InBi4Te7 (P-3m1, no. 164), W-on-Bi substitution (site 1 of 2), 8.33% W substitution by r2SCAN+D3(BJ) => a 4.371 Å, c-axis length 24.40 Å, mean dopant-site bond length (CN = 6) 2.763 Å, change in average atomic volume -0.889 %
K2AsHF6 (P1, no. 1), neutral vacancy on the F sublattice (site 5 of 6), 30-atom supercell, referenced to the pure elements by r2SCAN meta-GGA => formation enthalpy 4.52 eV
Ba4TeI4(010) (C2/m, no. 12), 4.9 Å thick film by BEEF-vdW (remark: doubtful: it includes the strain energy of another functional's geometry) => surface energy 0.30 J m-2
full-Heusler MnCo2Sn, As-on-Co substitution, substituted fraction x = 1/16 by DFT (PBEsol) => substitution energy 2.22 eV
Ti3Ta2Ru4Co(110) (P4mm, no. 99), 8.6 Å thick film by HISS => workfunction 4.74 eV
PtAg5(110) (P4/mmm, no. 123), 8.0 Å thick film by r2SCAN meta-GGA => workfunction 4.40 eV
Pt4Sn(101) (I4/m, no. 87), 10.2 Å thick film by MS0 => workfunction 4.98 eV
RuNi4Al5 (P4/mmm) by r2SCAN+rVV10 => V/N 12.0 A^3/atom